Computed values

tetragonal As3Sc2Y (No. 139); DFT (PBEsol); calculated band gap 0.00 eV
tetragonal CoGa8La2 (No. 123), under uniaxial strain of +1% in the [100] direction; DFT (PBEsol); calculated band gap 0.00 eV
rhombohedral Sb4Te3 (No. 166), under uniaxial strain of -3% in the [11-20] direction; hybrid DFT (HSE06); calculated band gap 0.00 eV
hexagonal Ir3Mo (No. 194); hybrid DFT (HSE06); calculated band gap 0.00 eV
monoclinic Hf2PtSe8Ti (No. 10), at 2 GPa; hybrid DFT (HSE06) (remark: doubtful); calculated band gap 0.32 eV
orthorhombic CF3I (No. 36); DFT (LDA); calculated band gap 3.37 eV
triclinic C6H10Br2HgN2S4 (No. 2), at 3 GPa; PBEsol+D3(BJ); calculated band gap 2.73 eV
Pb3Sn3Se4Te2 (C2/m), +4.5% shear strain between [010] and [001]; hybrid DFT (HSE06); calculated band gap 0.00 eV
C5H13N3O3 (P-1); HSE06+D3(BJ); calculated band gap 5.75 eV
YGe3O6H3 (R3m), on the lattice of ScGe3O6H3; DFT (r2SCAN); calculated band gap 2.31 eV
wurtzite CdO, under uniaxial strain of -2% in the [11-20] direction; DFT (PBEsol); calculated band gap 0.00 eV; vs expt.: unstrained CdO (Fm-3m): optical gap = 2.3 eV
orthorhombic I4Na2Pb (No. 74), Imma site ordering, fraction of unlike pairs = 46%; hybrid DFT (HSE06); calculated band gap 3.15 eV
tetragonal Co2NiSn (No. 123), cell parameters taken from Pd2NiSn; PBEsol+SOC; calculated band gap 0.00 eV
monoclinic Cu8InSn2 (No. 12); HSE03; calculated band gap 0.00 eV
Ta6CP5 (Amm2); hybrid DFT (HSE06); calculated band gap 0.00 eV
monoclinic C4Ta2WZr (No. 12); HISS; calculated band gap 0.00 eV